DFT results

C-site Al (site 1 of 3) in GeSi$_{12}$C$_{3}$ (space group Cm, No. 8) (site fraction 1/6) was studied in DFT-LDA, where its D(E) averaged from about 0.4 eV below to about 0.4 eV above E$_{F}$ equals 0.148 states/eV per atom.
Ge substituting for Sb in Sr4SbP2 (space group I-42d) (1 in 4) was studied in optB88-vdW, where its D(E) averaged from about 0.4 eV below to about 0.4 eV above E$_{F}$ equals 0.723 states/eV per atom.
YZn$_{2}$Al$_{2}$ (space group I4/mmm, No. 139) was studied in OFR2, where its D(E) averaged from about 0.4 eV below to about 0.4 eV above E$_{F}$ equals 0.277 states/eV per atom.
Vanadium-site Re in D022 vanadium trialuminide (site fraction 1/9) was studied in r²SCAN+SOC, where its D(E) averaged from about 0.4 eV below to about 0.4 eV above E$_{F}$ equals 0.288 states/eV per atom.
Within r²SCAN, Ti-site vanadium (next to 8 Ir) in Ti$_{5}$MnIr$_{6}$ (space group Immm, No. 71) (site fraction 1/10) is found to have a D(E) averaged from about 0.4 eV below to about 0.4 eV above E$_{F}$ of 0.623 states/eV per atom, a near-E$_{F}$ spin polarization of -11.38 %, a net spin magnetic moment per cell of 5.817 μB and a largest atomic spin magnetic moment of 3.833 μB.
Within HSE, Te-site S in Th3P4-type La$_{3}$Te$_{4}$ (site fraction 1/16) is found to have a D(E) averaged from about 0.4 eV below to about 0.4 eV above E$_{F}$ of 0.608 states/eV per atom.
Nb-site Sc (7-fold site) in Nb$_{5}$Te$_{4}$ (space group I4/m, No. 87) (site fraction 1/15) was studied in HSE, where its D(E) averaged from about 0.4 eV below to about 0.4 eV above E$_{F}$ equals 0.280 states/eV per atom.
Within HSEsol+SOC, HfZrV$_{4}$ (space group F-43m, No. 216) is found to have a D(E) averaged from about 0.4 eV below to about 0.4 eV above E$_{F}$ of 1.631 states/eV per atom.
A neutral Si vacancy (site 4 of 5) in HfCo$_{2}$NiSi$_{5}$ (space group P3m1, No. 156) (cell size N$_{atoms}$ = 36) was studied in r²SCAN+rVV10, where its D(E) averaged from about 0.4 eV below to about 0.4 eV above E$_{F}$ equals 0.327 states/eV per atom.
Ge-site In in Ti$_{4}$GeN$_{3}$ (space group P6$_{3}$/mmc, No. 194) (doped with 16.7% indium) was studied in r²SCAN, where its D(E) averaged from about 0.4 eV below to about 0.4 eV above E$_{F}$ equals 0.428 states/eV per atom.
Hf5NbRu6 (space group Immm) was studied in DFT-LDA, where its D(E) averaged from about 0.4 eV below to about 0.4 eV above E$_{F}$ equals 0.544 states/eV per atom.
Neutral H in an interstitial position in Y$_{8}$SbAs$_{3}$Te$_{4}$ (space group R-3m, No. 166) (cell size N$_{atoms}$ = 32) was studied in r²SCAN+SOC, where its D(E) averaged from about 0.4 eV below to about 0.4 eV above E$_{F}$ equals 0.344 states/eV per atom.
Cu-site Ag (site 3 of 3) in Ni$_{6}$Cu$_{5}$Al (space group Immm, No. 71) (site fraction 1/15) was studied in GGA-PBEsol, where its D(E) averaged from about 0.4 eV below to about 0.4 eV above E$_{F}$ equals 1.124 states/eV per atom.
CaCu$_{4}$Si$_{3}$ (space group P4/mmm, No. 123) was studied in HSE, where its D(E) averaged from about 0.4 eV below to about 0.4 eV above E$_{F}$ equals 0.294 states/eV per atom.
A neutral Rh vacancy (site 1 of 5) in VFeRh14 (space group P4/mmm) (32-atom cell) was studied in r²SCAN, where its D(E) averaged from about 0.4 eV below to about 0.4 eV above E$_{F}$ equals 1.121 states/eV per atom, its near-E$_{F}$ spin polarization equals 3.32 %, its net spin magnetic moment per cell equals 8.884 μB and its largest atomic spin magnetic moment equals 3.451 μB.
A neutral Nb interstitial in Nb$_{8}$AsP$_{7}$ (space group Amm2, No. 38) (cell size N$_{atoms}$ = 32) was studied in r²SCAN+SOC, where its D(E) averaged from about 0.4 eV below to about 0.4 eV above E$_{F}$ equals 0.332 states/eV per atom.